DFT-HSE06 predicts that In2PI in P-6m2 has a calculated minimum direct band gap of 1.262 eV.
HSE03 predicts that Pb3SnTi2O9 in No. 25 has a calculated minimum direct band gap of 2.889 eV.
DFT-PBE predicts that ordered ZrGe0.5Si0.5O4 in No. 35 has a calculated minimum direct band gap of 2.467 eV.
RPBE predicts that lanthanum aluminate in No. 148 has a calculated minimum direct band gap of 4.170 eV. In the lab, LaAlO3 (perovskite, R-3c) shows a band gap of 5.6 eV.
DFT (LDA) gives zinc silicon nitride in No. 156 a calculated minimum direct band gap of 1.104 eV.
GLLB-SC predicts that ordered Hf0.25Zr0.75O2 in No. 25 (+3% equibiaxial strain in (010), other strain components zero) has a calculated minimum direct band gap of 7.211 eV.
PBEsol0 gives ordered CsI0.5Br0.5 in No. 225 (ε_biax = +1.6% in the (001) plane) a calculated minimum direct band gap of 5.694 eV.
mBJ gives carbon dioxide in No. 180 a calculated minimum direct band gap of 8.101 eV.